DFT results

formula & case & functional & remark & initial-state Bader charge of Ta (no core hole) [e] & Q$_{Bader}$ of Ta (final state, incl. core-hole charge) [e] \\
\hline
bare θ-TaN(0001), ending in Ta & surface Ta atom (bonded to 3 N, and to Cl and Hf of the adsorbate; level with the adsorbate-free surface's top heavy atom; one of 2 alike) beside reacted HfCl4 (split into Cl2Hf (on Ta) and 2 × Cl (on Ta)), surface coverage 1.12 nm⁻² & r2SCAN on r2SCAN+rVV10 geometries & the surface is metastable, as it has a lower form; other products may be lower & 0.88 & 0.21 \\